We ran r²SCAN on ordered K0.2Na0.8I (space group No. 139) and found that its volume is 36.0 Å³/atom. When the (001) surface of Mg2Zr2Zn (space group No. 139) (10.3 Å film) is calculated with LDA (remark: doubtful: it includes the strain energy of another functional's geometry), the surface energy is 0.76 J/m2. We ran PBEsol on the (110) surface of Mg5HfAg4 (space group No. 123) (4.5 Å film) and found that its work function is 3.72 eV. When the (100) surface of GaAl2PAs2 (space group Immm) (7.2 Å film) is calculated with vdW-DF-cx, the work function is 4.82 eV. When the neutral point defect V(Br) (4-fold site) in KBr3 (space group No. 166) (32-atom cell) is calculated with r2SCAN+D4, the net spin moment of the cell is 1 μB and the largest spin moment on one atom is 0.427 μB. We ran HSEsol on a slab cut parallel to the (11-20) plane of HgZn2S3 (about 8 Å thick (on the ordered crystal's own axes), with Te for the outermost S) and found that its electron affinity is 3.59 eV. We ran HSE06 on YTi2Ir2 (space group No. 139) (remark: doubtful: it includes the strain energy of another functional's geometry) and found that its energy of formation is -0.94 eV/atom. When the (001) surface of FePt2 (space group I4/mmm) (17.0 Å film) is calculated with r²SCAN, the net moment is 1.32 μB/atom. When TaRh2Ni (space group I4/mmm) is calculated with PBEsol, the density of states within about 0.4 eV of the Fermi level is 1.003 states/eV per atom. We ran SevenNet-0 (machine-learned potential) on KLa2MnO5 (space group No. 71) and found that its volume is 15.7 Å³/atom. When the point defect Au(Cu) in CaY2Cu (space group No. 123) (1 in 8) is calculated with LDA, the density of states within about 0.4 eV of the Fermi level is 1.309 states/eV per atom. We ran r2SCAN+D3(BJ)-ATM on the neutral point defect Pt(Se) (site 2 of 3) in a sheet of PtTa2Se6 (27-atom cell) and found that its density of states within about 0.4 eV of the Fermi level is 0.153 states/eV per atom. We ran HSE06 on the point defect Si(C) in Zr3CN2 (space group No. 187) (1 in 6) and found that its substitution energy is 3.16 eV. When the (110) surface of FeCoNi3 (space group No. 107) (5.2 Å film) is calculated with HISS (remark: doubtful: the cells may be in different spin or electronic states, so their differences needn't come from the stated change), the density of states within about 0.2 eV of the Fermi level is 0.122 states/eV per atom, the spin polarisation near the Fermi level is 74.55 % and the largest spin moment on one atom is 3.392 μB. When a neutral Zn vacancy (site 5 of 6) in CdZn3S3Se (space group P3m1) (48-atom cell) is calculated with DD-RSH-CAM (remark: doubtful: the moment doesn't fit the electron count, so bands are partly filled on this k-mesh), the calculated widest gap near the Fermi level is 1.915 eV, the calculated gap between filled and empty levels is 0.000 eV, the net spin moment of the cell is 1 μB and the largest spin moment on one atom is 0.494 μB. When YRuSi (space group P4/nmm) is calculated with PBEsol, the lowest optical phonon at the zone centre (negative if imaginary) is 130.6 cm⁻¹.